Within r2SCAN, a (110) surface slab of AsCoV (approximately 8 Å thick, indexed in the ordered unit cell, with Ru on the outermost Co sites) is found to have a net magnetization of 0.2 μB per atom. Within GW (G0W0@PBE), an In2O5Sr2(100) slab (space group C2/m) (4.8 Å thick film) is found to have a calculated bandgap energy of 2.8 eV. Within r2SCAN, a Cu2MgSc(110) slab (space group Fm-3m) (8.9 Å thick film) is found to have a nearest-neighbor distance averaged over all atoms of 2.643 angstrom, a film thickness t from the outermost nuclear positions of 6.895 angstrom and a minimum atomic pair distance r_min of 2.605 angstrom. Within r2SCAN+D3(BJ), S substituting for Se in BeAg2GeSe4 (space group I-4) (1 in 16) is found to have a ΔE_sub of -0.4 eV. Within PET-OMat-S (machine-learned potential), CuAg3Cd2Si2Te8 (space group C2) is found to have a ΔHf of -0.2 eV/atom. a C2NbTa2W(11-20) slab (space group P3m1) (7.7 Å thick film) was studied in r2SCAN, where its nearest-neighbor distance averaged over all atoms equals 2.112 angstrom, its film thickness t from the outermost nuclear positions equals 6.165 angstrom and its minimum atomic pair distance r_min equals 2.034 angstrom. Within PBEsol+DMFT, AuCs2O4Pd (space group Amm2) is found to have a maximum PM-phase persistent d-shell moment of 0.931 μB and a max. instantaneous d moment of 1.254 μB. a Ga2Ti5Zn(100) slab (space group I4/mmm) (6.0 Å thick film) was studied in r2SCAN, where its work function Φ equals 4.0 eV. A 2D sheet of CoS3Sb (space group C2/m) (1-layer) was studied in rev-vdW-DF2 (remark: doubtful: the gap is so narrow that the bands may be inverted), where its hole conductivity effective mass (directional harmonic mean) equals 0.766 m₀. Within MACE-MPA-0 (machine-learned potential), a Cu2RuY8(110) slab (space group C2/m) (9.6 Å thick film) is found to have a surface energy γ of 0.9 J/m². an ordered Hf0.5Ti0.5Ge2(110) slab (space group C2/m) (8.9 Å thick film) was studied in HSE06, where its density of states within about 0.2 eV of the Fermi energy equals 0.386 states/eV per atom. Within PBEsol, Au2InNi (space group I4/mmm) is found to have a calculated bandgap energy of 0.0 eV.